- metallic rhodium (Fm-3m, no. 225), free-standing (110) nanofilm (thickness 1.21 nm), d = 9 ML, current parallel to [001], T = 300 K: PBEsol on rescaled r2SCAN geometries (remark: not checked against measurements; functionals differ widely on its moments) ballistic Landauer conductance per width 25.1 G₀/nm, Sharvin conductance per unit area 1.62 ×10¹⁵ S/m², ballistic conductance per unit area relative to bulk 0.676, σ/σ_bulk (same constant τ) 0.408
- molybdenum (Im-3m, no. 229), free-standing (110) nanofilm (thickness 0.67 nm), 3 layers of atoms, upper face decorated with ordered nitrogen adatoms (7.1 nm⁻²), J ∥ [001], T = 300 K: PBEsol on rescaled r2SCAN geometries (remark: not checked against measurements) ballistic Landauer conductance per width 8.13 G₀/nm, Sharvin conductance per unit area 0.949 ×10¹⁵ S/m², ballistic conductance per unit area relative to bulk 0.723, σ/σ_bulk (same constant τ) 0.493, fraction of the adsorbate-free film's ballistic conductance along the same lattice direction 0.612
- aluminium (Fm-3m, no. 225), free-standing (111) nanofilm (thickness 1.15 nm), 5 layers of atoms, upper face decorated with ordered nitrogen adatoms (7.3 nm⁻²), J ∥ [1-21], T = 300 K: RPBE on rescaled r2SCAN geometries (remark: not checked against measurements) ballistic Landauer conductance per width 12.5 G₀/nm, Sharvin conductance per unit area 0.825 ×10¹⁵ S/m², ballistic conductance per unit area relative to bulk 0.556, σ/σ_bulk (same constant τ) 0.333, fraction of the adsorbate-free film's ballistic conductance along the same lattice direction 0.599
- elemental ruthenium (P6₃/mmc, no. 194), free-standing (11-20) nanofilm (thickness 0.27 nm), d = 2 ML, current parallel to [1-100], T = 300 K: DFT (r2SCAN) (remark: not checked against measurements; magnetic here, unlike the bulk, perhaps spuriously; functionals differ widely on its moments) conductance per unit width in the ballistic limit (Fermi energy shifted by -0.2 eV) 3.48 G₀/nm, conductance per unit width in the ballistic limit (Fermi energy shifted by -0.1 eV) 3.52 G₀/nm, conductance per unit width in the ballistic limit (Fermi energy shifted by +0.1 eV) 3.94 G₀/nm, conductance per unit width in the ballistic limit (Fermi energy shifted by +0.2 eV) 4.66 G₀/nm
- scandium trialuminide (Pm-3m, no. 221), free-standing (110) nanofilm (thickness 1.3 nm), 9 atomic layers, Al-terminated on both sides, T = 300 K, transport along [001]: PBEsol on rescaled r2SCAN geometries (remark: not checked against measurements) conductance per unit width in the ballistic limit (Fermi energy shifted by -0.2 eV) 10.3 G₀/nm, conductance per unit width in the ballistic limit (Fermi energy shifted by -0.1 eV) 11.3 G₀/nm, conductance per unit width in the ballistic limit (Fermi energy shifted by +0.1 eV) 9.83 G₀/nm, conductance per unit width in the ballistic limit (Fermi energy shifted by +0.2 eV) 8.91 G₀/nm
- NiAl (Pm-3m), free-standing 0.74 nm thick (111) film, 9 atomic layers, both faces Al-terminated, with 7.1 O atoms/nm² adsorbed in an ordered layer on the top face, 300 K, current along [10-1]: PBEsol on rescaled r2SCAN geometries (remark: not checked against measurements) conductance per unit width in the ballistic limit (Fermi energy shifted by -0.2 eV) 5.57 G₀/nm, conductance per unit width in the ballistic limit (Fermi energy shifted by -0.1 eV) 4.72 G₀/nm, conductance per unit width in the ballistic limit (Fermi energy shifted by +0.1 eV) 6.50 G₀/nm, conductance per unit width in the ballistic limit (Fermi energy shifted by +0.2 eV) 6.49 G₀/nm
- cobalt monosilicide (P2₁3, no. 198), free-standing (100) nanofilm (thickness 0.66 nm), ordered adsorption of 5.2 F atoms per nm² on the upper surface of a film 12 atomic layers thick, both surfaces ending in Co/Si and cut 0.87 Å above the next Co/Si layer, current flow at 300 K along the in-plane <100> direction that conducts better: PBEsol on rescaled r2SCAN geometries (remark: not checked against measurements; functionals differ widely on its moments) ballistic Landauer conductance per width 2.50 G₀/nm, Sharvin conductance per unit area 0.294 ×10¹⁵ S/m², ballistic conductance per unit area relative to bulk 3.89, σ/σ_bulk (same constant τ) 3.75, ratio of majority-spin to total ballistic conductance 77 %, fraction of the adsorbate-free film's ballistic conductance along the same lattice direction 0.731
- titanium disilicide (Cmcm, no. 63), free-standing (110) nanofilm (thickness 0.46 nm), atomic layers: 8, termination: Si on both faces, as-cut spacing to next Si layer: 0.40 Å, temperature: 300 K, transport direction: [001]: DFT (r2SCAN) (remark: not checked against measurements) ballistic Landauer conductance per width 4.20 G₀/nm, Sharvin conductance per unit area 0.715 ×10¹⁵ S/m², ballistic conductance per unit area relative to bulk 1.91, σ/σ_bulk (same constant τ) 1.45